Calculated properties

| Crystal | Theory | Interface energy [J/m²] |
|---|---|---|
| Ni5Ga3 deposited on AlN(10-10) | r2SCAN meta-GGA | 2.20 |
| WN on GaN(0001) | r2SCAN meta-GGA | -0.55 |
| Ni2Ga3 deposited on 4H-SiC(000-1) | r2SCAN meta-GGA | 2.08 |
| RuB2 on InGaP2(001) | r2SCAN meta-GGA | 1.15 |